Calculated properties

Compound	Space group	System	Method	Remark	Result
trigonal Ru2CoAl3	P-3m1, No. 164	-	DFT (r2SCAN)	-	lattice parameter a 4.152 angstrom; unit-cell edge length c 5.091 angstrom; density ρ 7.471 g cm⁻³; avg. NN distance r_NN 2.514 angstrom; shortest interatomic distance 2.501 angstrom
RhPtPd2Ga2	-	(110)-oriented slab, thickness t ≈ 7 Å (ordered-cell indices), Sn substitution at the outermost Ga sites	DFT (r2SCAN)	-	E_vac − E_F 4.64 eV
triclinic Ni2Nb4S8TeSe3	P1, No. 1	-	HISS+SOC	-	calculated E_gap 0.00 eV
trigonal barium zinc oxysulfide (BaZnOS)	P3m1, No. 156	(11-20)-oriented surface, film 8.0 angstroms in thickness	hybrid DFT (HSE06)	-	calculated minimum direct band gap 3.577 eV
monoclinic CsRb3TeSSe4	Cm, No. 8	-	MS0	-	mean atomic volume 37.1 Å³/atom
triclinic Hf2Ta3NbC6	P-1, No. 2	-	r2SCAN+SOC	-	density of states within about 0.4 eV of the Fermi energy 0.274 states/eV per atom
monoclinic TaW3S7Se	Cm, No. 8	neutral S vacancy defect (Vac_S) (site 2 of 7), 24-site supercell, all Δμ = 0 relative to the elemental phases	rVV10	-	energy of formation 3.51 eV
rhombohedral KCrSeTe	R3m, No. 160	(11-20)-oriented surface, film 3.9 angstroms in thickness	DFT (r2SCAN)	-	net spin moment 0.75 μB per atom
hexagonal Zr3Ru2NiGa3	P-62m, No. 189	-	DFT (PBEsol)	-	incompressibility 165 GPa
V2Pt	Fmmm	-	hybrid DFT (HSE06)	doubtful: it includes the strain energy of another functional's geometry	formation energy -0.42 eV per atom
tetragonal SrMg6Al2	P4/mmm, No. 123	neutral Mg vacancy defect (Vac_Mg) (site 2 of 3), 72-site supercell, all Δμ = 0 relative to the elemental phases	DFT (r2SCAN)	-	energy of formation 0.92 eV
cubic Hf2Ru6C	Fm-3m, No. 225	-	MS1	-	density of states within about 0.2 eV of the Fermi energy 0.810 states/eV per atom
monoclinic Cd5S2Se2Te	Cm, No. 8	(010)-oriented surface, film 4.3 angstroms in thickness	hybrid DFT (HSE06)	-	EA 3.43 eV
tetragonal Zr3Co2Ag	P4/mmm, No. 123	-	DFT (r2SCAN)	doubtful	unit-cell edge length c 10.41 angstrom
trigonal PdAl6Ge2	P31m, No. 157	neutral Ge vacancy defect (Vac_Ge), cell size N_atoms = 27	r2SCAN-L	-	density of states within about 0.4 eV of the Fermi energy 0.282 states/eV per atom
triclinic Ni12P5	P-1, No. 2	neutral Ni vacancy defect (Vac_Ni) (12-fold site), cell size N_atoms = 34	DFT (PBEsol)	-	density of states within about 0.4 eV of the Fermi energy 0.548 states/eV per atom
tetragonal CuPN2	I-42d, No. 122	substitutional Mo on the P site (Mo_P), dopant: Mo, 10%	HLE17	doubtful: differences from other cells or methods may come from unequal k-meshes, smearings or other settings	max. atomic spin moment m_s 0.977 μ_B
monoclinic Se2S	P2_1, No. 4	neutral S on the Se site (S_Se) (site 1 of 2), supercell size: 48 atoms, chemical potential limit: S-rich	rVV10	-	energy of formation -0.14 eV
tetragonal BaMg6Ag2	P4/mmm, No. 123	-	r2SCAN+SOC	-	density of states within about 0.4 eV of the Fermi energy 0.472 states/eV per atom
monoclinic ordered AlSb0.375P0.625	C2, No. 5	-	hybrid DFT (HSE06)	-	formation energy -0.42 eV per atom
rhombohedral Sr3TaNbO8	R3m, No. 160	-	DFT (PBEsol)	doubtful: two programs disagree under PBEsol	extinction coefficient κ (λ = 193 nm) 1.077
monoclinic disilicon carbide (Si2C)	Cm, No. 8	substitutional B on the C site (B_C) (site 1 of 4), substitution level 1/12	DFT (PBEsol)	-	density of states within about 0.4 eV of the Fermi energy 0.144 states/eV per atom
orthorhombic YScN2	Pmmm, No. 47	-	DFT (LDA)	doubtful: it includes the strain energy of another functional's geometry	formation energy -2.12 eV per atom
monoclinic Ir2Cu2SO5	Cm, No. 8	-	optPBE-vdW	doubtful: it includes the strain energy of another functional's geometry	energy of mixing ΔE_mix (reference states: IrCuO3 and IrCuS3, both in space group C2/m) 47.66 meV/atom